With r²SCAN+rVV10, we obtain for C$_9$H$_{10}$CuN$_6$O (P$\bar{1}$) a magnetization of 0.046 T.
Calculations on SrCu3Sn4O12 (Im-3) with r2SCAN yield a magnetization of 0.15 T.